crystal; space group; system; theory; remark; quadrupole coupling eQVzz/h of ⁷⁵As [MHz]; field-gradient asymmetry η; net spin on the atom (in its Voronoi cell) [electrons]; net s spin on the atom (in its PAW sphere) [electrons]; net p spin on the atom (in its PAW sphere) [electrons]
zinc-blende GaAs; #216; defect pair of interstitial hydrogen and a gallium vacancy, charge 0, spin 1, about Cs symmetry, nucleus: As with 4 Ga at 2.45 to 2.47 Å, 4.06 Å from the atom with the most spin, mean of 2 alike; HSE06; the ground state is unsure; 15.7; 0.49; 0.047; 0.001; 0.028